Calculated properties

* otherwise H-covered Si(001)-2×1, reaction SiH2I2(g) → SiH2I* + I* (dissociative adsorption) at the two atoms of one dimer (bare Si and bare Si), 2.36 nm² cell: RPBE//r2SCAN+rVV10 (remark: not checked against measurements) adsorption energy before reaction (negative if bound) 0.00 eV, reaction energy (from the separated reactants to the product) -1.82 eV